BaLu2NiO5 (barium lutetium nickel oxide) [#127], (211) surface plane, NM calculation; DFT-r2SCAN (remark: may be polar); surface energy 1.6 J/m²
Th2Ge2Sb [#139]; r²SCAN+rVV10; theoretical band gap 0.0 eV
GaAs grown in a hydrogen ambient (10^−3.5 bar, 1000 °C, anion share 0.5) with Be at a doping level of 10^19.9 cm⁻³ and given a post-growth anneal at 350 °C; VASP (PBEsol with hybrid band edges) (remark: in holes, at the solubility limit); log10 of the doping limit per cm³ 20.23
Si: silicon with 1 Al, 1 Si and 1 H added, in charge state +2, structure fb1b72; our DFT code (PBEsol); energy from the start 0.00 eV